transition-state theory on r2SCAN+rVV10 run on amorphous HfSiO4 network, reaction Si-O + NH3 → Si-NH2 + H-O of one molecule with one Si-O bond, single site picked for low TS energy, d(Si–O) = 1.59 Å, attacked Si coordination 4 O, leaving O coordination 1 Si + 1 Hf, ∠Si–O–Hf = 117° (remark: not checked against measurements; a learned potential made the glass; other bonds change too; the search is unsure in glasses with a metal; includes the molecule's move from another atom, where it may react more easily; the attacked bond doesn't fully break; no tunnelling or back reaction) finished: decadic logarithm of the rate coefficient in s⁻¹ for a molecule in the site neighbouring the bond at 400 °C = 0.5, decadic logarithm of the rate coefficient in s⁻¹ for a molecule in the site neighbouring the bond at 900 °C = 5.7